Simulation summary

crystal & space group & measured & functional & remark & result \\
\hline
nickel tungstate (NiWO$_4$) & #13 & - & revPBE+D3 & D3 may have made this false & top Γ-point phonon frequency ν$_{max}$ with the long-range dipole-dipole (LO-TO) correction 830 1/cm \\
scheelite-type barium molybdate & - & - & PBE0 & - & top Γ-point phonon frequency ν$_{max}$ with the long-range dipole-dipole (LO-TO) correction 938 1/cm \\
AlTi$_4$N$_3$ & #194 & - & vdW-DF-cx & the same as without the splitting, since it is a metal in vdW-DF-cx & top Γ-point phonon frequency ν$_{max}$ with the long-range dipole-dipole (LO-TO) correction 619 1/cm \\
Nb2AlC MAX phase & P63/mmc & - & OFR2 & the same as without the splitting, since it is a metal in OFR2 & top Γ-point phonon frequency ν$_{max}$ with the long-range dipole-dipole (LO-TO) correction 635 1/cm \\
sylvanite (AgAuTe$_4$) & - & - & PBEsol & the same as without the splitting, since it is a metal in PBEsol & top Γ-point phonon frequency ν$_{max}$ with the long-range dipole-dipole (LO-TO) correction 168 1/cm \\
B2 thallium bromide & - & zone-centre LO phonon 101 cm⁻¹ (infrared reflectivity oscillator fit) & PBEsol & - & top Γ-point phonon frequency ν$_{max}$ with the long-range dipole-dipole (LO-TO) correction 108 1/cm; zone-centre longitudinal optic mode frequency 108 1/cm \\
rock-salt sodium fluoride & #225 & zone-centre LO phonon 414 cm⁻¹ (infrared reflectivity oscillator fit) & r2SCAN+D3 & - & top Γ-point phonon frequency ν$_{max}$ with the long-range dipole-dipole (LO-TO) correction 430 1/cm; zone-centre longitudinal optic mode frequency 430 1/cm \\
cubic gallium nitride & - & zone-centre LO phonon 739 cm⁻¹ (zincblende) & r2SCAN+D3 & - & top Γ-point phonon frequency ν$_{max}$ with the long-range dipole-dipole (LO-TO) correction 742 1/cm; zone-centre longitudinal optic mode frequency 742 1/cm \\
Ti$_2$InC MAX phase & - & - & BLYP & the same as without the splitting, since it is a metal in BLYP & top Γ-point phonon frequency ν$_{max}$ with the long-range dipole-dipole (LO-TO) correction 583 1/cm \\
rubidium chlorate (RbClO$_3$) & #160 & - & HSE06 & - & top Γ-point phonon frequency ν$_{max}$ with the long-range dipole-dipole (LO-TO) correction 1071 1/cm \\
pyrophanite (MnTiO3) & R-3 & - & r2SCAN+D3 & D3 may have made this false; with HSE06's ε∞ & top Γ-point phonon frequency ν$_{max}$ with the long-range dipole-dipole (LO-TO) correction 771 1/cm \\
cubic perovskite potassium tantalate & - & - & PBE0 & - & top Γ-point phonon frequency ν$_{max}$ with the long-range dipole-dipole (LO-TO) correction 808 1/cm \\